Simulation summary

RPA@PBEsol predicts that NiCu in Pm-3m (remark: doubtful: it includes the strain energy of another functional's geometry) has an energy of formation of 0.1 eV per atom. r²SCAN predicts that Na2Rb2TeSe in Imma, orthorhombic (remark: doubtful: it includes the strain energy of another functional's geometry) has an energy of formation of -1.2 eV per atom. r²SCAN gives Mn2Co2Al7 in C2/m, monoclinic (under biaxial strain of +2% in the (001) plane, other dimensions fixed) a mean distance to the nearest neighbour of 2.473 Å, a shortest distance from Al to its first shell of neighbours of 2.451 Å and a longest distance from Al to its first shell of neighbours of 2.950 Å. GGA-PBEsol gives TiVN2 in R-3m, rhombohedral a density of states within about 0.2 eV of the Fermi level of 0.566 states/eV per atom. r2SCAN+D3(BJ) gives TaNb2ZrS8 in P-6m2, hexagonal a density of states within about 0.4 eV of the Fermi level of 0.531 states/eV per atom. DFT-LDA predicts that TaSn2 in Fddd, orthorhombic (remark: doubtful: it includes the strain energy of another functional's geometry) has an energy of formation of -0.1 eV per atom. GGA-PBEsol predicts that Al2TeSe in Ima2, orthorhombic has a theoretical band gap of 0.0 eV. r2SCAN+SOC gives Rh2Al2Sn in P-3m1, trigonal (fixed Rh2In2Sn cell) a density of states within about 0.2 eV of the Fermi level of 0.457 states/eV per atom. HSE gives Li2PbSnS2Se2 in P2, monoclinic (-0.75% (001) biaxial strain) a theoretical band gap of 2.6 eV. HSE predicts that AlB4Sb5 in Imm2, orthorhombic (remark: doubtful: it includes the strain energy of another functional's geometry) has an energy of formation of 0.3 eV per atom. HSE gives La2ScTe in R-3m, rhombohedral an elastic constant C13 of 27.61 GPa, an elastic constant C33 of 69.08 GPa, an elastic constant C44 of 34.08 GPa, a Poisson's ratio (Hill average) of 0.255, a longitudinal speed of sound in a polycrystal of 3.593 km/s and a transverse speed of sound in a polycrystal of 2.062 km/s. rev-vdW-DF2 gives ZrW3S5Te3 in P3m1, trigonal a density of states within about 0.4 eV of the Fermi level of 0.295 states/eV per atom. HSE gives Ti3Ag3Ir2 in R-3m a theoretical band gap of 0.0 eV. RPA@PBEsol predicts that Fe4CoSn2 in R-3m, rhombohedral (remark: doubtful: it includes the strain energy of another functional's geometry) has an energy of formation of 0.0 eV per atom. r²SCAN predicts that Zr7In in Cmmm (at 3 GPa) has a volume of 22 Å³ per atom. r²SCAN predicts that Sc2MnRuCo4C2 in I4/mmm, tetragonal has a density of states within about 0.2 eV of the Fermi level of 0.377 states/eV per atom, a spin polarisation near the Fermi level of 6.33 % and a largest spin moment on one atom of 2.702 μB. GGA-PBEsol predicts that PdTaF6 in Fm-3m, cubic has a volume of 19 Å³ per atom. GGA-PBEsol gives Y2PbC in P6_3/mmc, hexagonal a lowest optical phonon at the zone centre (negative if imaginary) of 40.27 cm⁻¹. PET-OMat-S (machine-learned potential) predicts that NpSbS in P4/nmm has an energy of formation of -0.9 eV per atom. MACE-MPA-0 (machine-learned potential) gives CdPtSn in F-43m, cubic a bulk modulus of 77 GPa. GGA-PBEsol predicts that LiCoN in Pmn21 (+1.5% biaxial strain in the (010) plane) has a density of states within about 0.2 eV of the Fermi level of 0.517 states/eV per atom, an energy relative to the unstrained cell of 2.662 meV/atom and a mean in-plane stress, positive in tension of 3.044 GPa. GGA-PBEsol gives TaCo4Au in F-43m a bulk modulus of 244 GPa. evGW0@r2SCAN predicts that NaHg2GaS4 in C2 has a theoretical band gap of 1.9 eV. GGA-PBEsol gives Hg3S2Se in R3m, rhombohedral a volume of 26 Å³ per atom.